Q: What does HSE06+D3(BJ)//r²SCAN+rVV10 give for a 4-atom Sb cluster on the bare, p(2×2)-reconstructed Si(100) surface with buckled dimers (putative global minimum, unreacted with the surface) (remark: the same calculation in r2SCAN+rVV10 missed its lab check)?
A: The binding energy per atom relative to free atoms (positive = bound) is 3.67 eV and the ΔE of fission into supported clusters of size 2 and 2 is -0.62 eV.

Q: What does HSE06 give for the V(In)–Ga(In) center in c-indium(III) oxide (first In site 6-coordinate by O, mean 2.19 Å, second In site 6-coordinate by O, mean 2.19 Å, spin-only moments 2 μB (charge +1) and 1 μB (charge 0)) (remark: the same atoms are lower as another defect; the carrier changes its orbital on the way; the host also self-traps holes; from an extrapolated curve; such barriers missed their lab check, and real ones can be far lower)?
A: The classical barrier for hole capture at charge state 0 (configuration-coordinate diagram) is 0.00 eV.

Q: What does HSE06 on r²SCAN+rVV10 geometries give for polar orthorhombic ZrO2 (space group 29) with cation-site Ho at 6.25% and compensating O vacancies on 1.56% of the O sublattice (fully relaxed Zr30Ho2O63 supercell, one special quasi-random structure) (remark: not checked against measurements; 4f levels left out)?
A: The calculated energy band gap (counting any defect levels) is 4.8 eV.

Q: What does r2SCAN give for dissolved Bi in Nb4N3 (I4/mmm) (rich limits set by the pure elements or spontaneous vacancies, ignoring other compounds) (remark: this method missed its lab check; this route is in doubt)?
A: The equilibrium activation energy for diffusion by the Nb vacancy mechanism, relative to its most stable site (Nb-rich limit) is 4.79 eV and the activation energy for Nb-vacancy-mediated diffusion at equilibrium under N-rich conditions, referenced to the most stable site is 3.17 eV.

Q: What does DD-PBE0 on HSE06 geometries give for Zr on Ga's site in zinc-blende GaP (F-43m) (charge -1, spin 1, about Td symmetry, nucleus: Zr with 4 P at 2.51 to 2.52 Å, part of the defect and with the most spin) (remark: hardly checked against measurements for such a metal; a mean over unlike nuclei or directions; the orbital term is left out, and may be large; the isotropic part lacks core polarization)?
A: The ⁹¹Zr dipolar hyperfine term T (A∥ = a_iso + 2T) is 0.00 MHz.

Task: estimate the r2SCAN result for bcc Mo Σ5 (210)[001] symmetrical tilt grain boundary with As impurity (one segregated atom for every 0.89 nm² of boundary) (remark: not checked against measurements).
Answer: solute energy at the most stable free-surface site on either side of the fracture, relative to substitutional solution in bulk Mo (negative = segregates) -3.51 eV

Task: estimate the r²SCAN ΔSCF on r²SCAN+rVV10 geometries result for a surface Ru atom (bonded to 6 Al and 4 Ru, and to Ru of the adsorbate; level with the adsorbate-free surface's top heavy atom) beside intact adsorbed RuCp2 on clean RuAl(110) (coverage = 1.00/nm2) (remark: its lab check passed, but had no case like this; partly dissociated, with a bond stretched by over 18%; at best metastable, as a reacted form is lower).
Answer: XPS chemical shift of Ru 3d5/2 from the substrate component 0.17 eV, ΔBE_initial(Ru 3d5/2) vs. substrate peak 0.36 eV and Ru 3d5/2 final-state shift vs. the substrate line -0.19 eV

Q: What does transition-state theory with Eckart tunneling on ωB97M-V//ωB97X-D3(BJ) give for the gas-phase reaction Ru(NH2)2F3 + NH3 → Ru(NH2)3F2 + HF (remark: this method missed its lab check on rates)?
A: The log10 of the ratio of reaction rate to collision rate at 100 °C in the high-pressure limit is -5.6, the log10 of the ratio of reaction rate to collision rate at 200 °C in the high-pressure limit is -5.3, the log10 of the ratio of reaction rate to collision rate at 300 °C in the high-pressure limit is -5.2 and the log10 of the ratio of reaction rate to collision rate at 400 °C in the high-pressure limit is -5.0.

Q: What does r²SCAN with a full core hole give for an O atom (neighbours Ga at 1.85 Å (which has 4 O), Ga at 1.91 Å (5 O), In at 2.27 Å (6 O)) in amorphous mixed oxide of indium, gallium and zinc in the atomic proportions 2:2:1 (non-defective cell, melt-quench realization 5, spectrum broadened by 1 eV, photon energies calibrated using the experimental ZnO peak) (remark: not checked against measurements; a learned potential made the glass)?
A: The absolute height of the 1st of 4 peaks in the oxygen K-edge absorption spectrum is 1.41 Mb, the X-ray absorption cross-section σ at the 2nd of 4 O K-edge peaks is 0.88 Mb, the O K-edge XAS peak height (absolute cross section, 3rd of 4 peaks) is 0.54 Mb and the O K-edge absorption cross section at the 4th of 4 peaks is 0.37 Mb.

Task: estimate the HSE06 ΔSCF result for a Hf atom (bonded to 6 O at 1.90 to 2.79 Å; 2.4 Å from the defect's centre; 0.9 Å into the monoclinic HfO2 from the interface) at an O vacancy (charge +2; 2.5 Å into the monoclinic HfO2 from the interface) in a stack of (001)-oriented monoclinic HfO2 on amorphous SiO2 (remark: atoms' shifts narrowly missed their lab check; one small model of the interface; the frozen core made Hf's shifts 21% too large in test molecules).
Answer: Hf 4f core-level shift relative to the same atom in the defect-free structure 0.85 eV

Task: estimate the binary-encounter-Bethe (BEB) theory on G0W0 levels//ωB97X-D3(BJ) result for gaseous HfCl3(acac) (name: (acetylacetonato)trichlorohafnium) (remark: not checked against measurements).
Answer: σ_ion (total, electron impact, 100 eV) 28.6 Å², σ_ion (total, electron impact, 200 eV) 22.8 Å², σ_ion (total, electron impact, 500 eV) 13.4 Å² and σ_ion (total, electron impact, 1000 eV) 8.11 Å²

Q: What does rev-vdW-DF2 give for the band of the bend of OH bonded to Si (the higher in wavenumber of 2 such; one mode per cell) at the reacting site after the step Zn-O-H* + Hf(NMe2)4 → Zn-O-Hf(NMe2)3* + HNMe2 (earlier: ZnMe2 binds at O-H and loses Me as CH4, then H2O replaces the grafted group's Me with OH, releasing CH4) on α-cristobalite SiO2(101) surface with 4.9 single silanol groups per nm² (simulation cell of 1.6 nm²) (remark: not checked against measurements; the product may have lower forms)?
A: The per-cell infrared absorption intensity for light polarized normal to the surface is 20 km/mol.

Task: estimate the r2SCAN result for Ni3Sn4 (C2/m) (Ni3Sn4-type structure, axes b < c < a, β = 105°, in shear on (010) along [001], other stresses relaxed).
Answer: true shear stress at a shear strain of 21% 8.28 GPa, true shear stress at a shear strain of 22.8% 8.15 GPa and true shear stress at a shear strain of 24.5% 7.66 GPa

Task: estimate the r²SCAN on r²SCAN+rVV10 geometries result for a surface C atom (bonded to 3 Si, and to Hf of the adsorbate; level with the adsorbate-free surface's top heavy atom) beside intact adsorbed HfCl4 on clean 4H-SiC(11-20) surface (coverage = 0.93/nm2).
Answer: Bader atomic charge q(C) in the electronic ground state -2.56 e and QTAIM charge of C in the presence of the core hole, including the hole's charge -2.27 e

Task: estimate the CCSD(T)//ωB97X-D3(BJ) result for the gas-phase dissociation BCl2(dmp) → BCl(dmp) + Cl (dmp: 3-dimethylaminopropyl) (remark: not checked against measurements).
Answer: bond strength (BDE, 0 K) 5.07 eV

Q: What does DD-r²SCAN + one-dimensional multiphonon theory with HSE06 coupling give for Re(Cd) in cadmium telluride (total spin moment of 1 μB in the +2 charge state and 0 μB in the +1 charge state) (remark: other routes probably dominate; such values missed their lab check badly, and real capture can be far faster)?
A: The hole capture cross-section σp at 300 K via direct multiphonon emission, defect charge q = +1 before capture is 5e-23 cm².

Task: estimate the RPBE//rev-vdW-DF2 result for the reaction CHC(O)CCHCO* → CHCC(CH)O* + CO* on Ir(100) (remark: not checked against measurements).
Answer: ΔrE for separately adsorbed species -1.05 eV

Task: estimate the PBEsol (partly with r²SCAN force constants) + T-matrix and Boltzmann transport result for Mg(i) in boron nitride (F-43m) (neutral, defect concentration 1 × 10²⁰ cm⁻³) (remark: the same calculation in r2SCAN missed its lab check; from a small supercell, whose images affect the defect strongly).
Answer: avg. phonon-defect relaxation rate 1/τ_def (f = 3 THz) 1.6 ns⁻¹, avg. phonon-defect relaxation rate 1/τ_def (f = 4 THz) 6.4 ns⁻¹, avg. phonon-defect relaxation rate 1/τ_def (f = 6 THz) 120 ns⁻¹, avg. phonon-defect relaxation rate 1/τ_def (f = 8 THz) 330 ns⁻¹, avg. phonon-defect relaxation rate 1/τ_def (f = 12 THz) 210 ns⁻¹ and avg. phonon-defect relaxation rate 1/τ_def (f = 16 THz) 220 ns⁻¹

Q: What does HSE06 ΔSCF on r²SCAN+rVV10 geometries give for a surface Hf atom (bonded to 7 O, and to Br of the adsorbate; 2.2 Å below the adsorbate-free surface's top heavy atom; one of 2 alike) beside intact adsorbed SiBr4 on surface-hydroxylated m-HfO2(-111) (2.3 OH_t and 2.3 OH_br per nm²) (coverage = 0.76/nm2) (remark: its lab check passed, but had no case like this; partly dissociated, with a bond stretched by over 18%; its calibration, in a metal, may not carry over; at best metastable, as a reacted form is lower; less sure for a transition metal in a compound)?
A: The binding energy Eb of the hafnium 4f7/2 level with respect to the vacuum level of the surface without adsorbates (calibrated to one measured line) is 21.46 eV.

Task: estimate the r2SCAN result for an O atom (of a hydroxyl; neighbours Zn at 2.10 Å (which has 4 O), Zn at 2.13 Å (4 O), In at 2.19 Å (5 O); H at 0.989 Å; 0.99 Å from the defect) at interstitial H (charge -1; as a hydroxyl; nearest metals Zn at 2.5 Å, Zn at 2.6 Å, Ga at 2.7 Å, In at 2.9 Å and Zn at 3.0 Å) in amorphous mixed oxide of indium, gallium and zinc in the atomic proportions 1:1:2 (remark: not checked against measurements; a learned potential made the glass; metals trap two of the electrons, and in HSE06 such forms are almost never as stable as charge +1; includes a lasting rearrangement of the glass; without the cell's charged background, about 0.2 eV higher per unit of positive charge; with the core hole its sign may differ).
Answer: O 1s XPS binding energy shift (initial-state approximation) referenced to the mean of all O sites in the defect-free film 0.69 eV and O 1s binding energy shift in the initial-state approximation, relative to the same atom without the defect 0.61 eV

Task: estimate the HSE06 on r²SCAN geometries result for an O atom (neighbours Zn at 1.98 Å (which has 4 O), In at 2.05 Å (4 O), In at 2.22 Å (6 O); 2.28 Å from the defect) at an O vacancy (charge +2; the missing O was bonded to 3 In and 1 Zn; nearest metals Zn at 2.1 Å, In at 2.2 Å, In at 2.4 Å, In at 2.6 Å and In at 3.5 Å) in amorphous mixed oxide of indium, gallium and zinc in the atomic proportions 2:1:3 (remark: such values missed their lab check; a learned potential made the glass; includes a lasting rearrangement of the glass).
Answer: C_Q(¹⁷O) 3.49 MHz and asymmetry ηQ of the quadrupole coupling tensor 0.44

Q: What does LAK with a full core hole on r²SCAN geometries give for an O atom (neighbours Ga at 1.89 Å (which has 5 O), In at 2.16 Å (5 O), In at 2.26 Å (5 O), In at 2.26 Å (6 O)) in InGaZnO4 in a low-density amorphous state at 5.24 g/cm³ (non-defective cell, melt-quench realization 6, spectrum broadened by 1 eV, photon energies calibrated using the experimental ZnO peak) (remark: such values missed their lab check; a learned potential made the glass)?
A: The oxygen K-edge photoabsorption onset (defined by σ reaching 0.25 Mb) is 532.07 eV, the center of mass of the O K-edge XAS spectrum between 528 and 548 eV is 538.33 eV, the O K-edge XAS peak position (1st of 2 peaks) is 534.6 eV and the O K-edge photoabsorption peak location (no. 2 of 2) is 537.1 eV.

Task: estimate the ωB97X-D3(BJ) result for the bimolecular gas-phase exchange GaF3 + In(CH3)3 → Ga(CH3)F2 + In(CH3)2F.
Answer: new Ga–C bond length in the first product 1.93 Å, Ga–C Mayer bond order in the first product (new bond) 1.11, Hirshfeld partial charge on the Ga atom of the first product 0.69 e, length of the newly formed In–F bond in the second product 1.98 Å, MBO of the newly formed In–F bond in product 2 0.78 and Hirshfeld atomic charge of In in the second reaction product 0.68 e

Task: estimate the DD-PBE0 on HSE06 geometries result for the P(N)–Mg(Ga) center in gallium nitride (charge 0, spin 1/2, about C3v symmetry, nucleus: Ga with 4 N at 1.94 to 1.95 Å, 4.6 Å from the atom with the most spin, mean of 6 alike).
Answer: CQ(⁶⁹Ga) 2.67 MHz and atomic spin population (Voronoi partitioning) 0.001 electrons